Compound, Case, Theory, Remark, "Adsorption energy for molecular (undissociated) adsorption, negative if favourable [eV]"
amorphous SiO₂ surface bearing 4.1 OH groups per nm², "methylsilane adsorbed, supercell area of 1.45 nm²", ωB97M-V//r2SCAN+rVV10, not checked against measurements; one patch of a glass that a learned potential made; the slab has a lower form, -0.53